Simulation summary

Crystal; System; Theory; Result
gas-phase reaction Sn(CH3)4 + HI → Sn(CH3)3I + CH4; -; ωB97X-D3(BJ); "r(Sn–C) of the reacting bond in the first reactant 2.14 Å; Mayer bond index for the Sn-C bond that reacts in the first reactant 1.02; q(Sn) (Hirshfeld, reactant 1) 0.52 e; d(H–I) of the reacting bond in the second reactant 1.61 Å; H–I Mayer bond order in the second reactant (reacting bond) 0.99"
saddle point for the gas-phase Sn(CH3)4 + Si2H6 → Sn(SiH3)(CH3)3 + SiH3CH3 silylation reaction; singlet PES; ωB97X-D3(BJ); "breaking tin–carbon bond distance 2.58 Å; Mayer bond order of the breaking Sn–C bond 0.37; breaking Si-Si bond distance 2.41 Å; Mayer bond index of the cleaving Si–Si bond 0.74; incipient Sn–Si bond distance 3.04 Å; Mayer bond order of the developing tin–silicon bond 0.28"